DFT results

Mo at the Σ11 (113)[1-10] symmetric tilt grain boundary in fcc Rh, substituting for Rh, 1.19 solute atoms per nm² by DFT (r2SCAN) (remark: the solute's site lies off the boundary plane) → nearest-neighbor Mo-Rh distance (shortest) 2.49 Å, QTAIM (Bader) atomic charge of the Mo solute 1.08 e, grain boundary expansion relative to the clean boundary, measured along the boundary normal 0.01 Å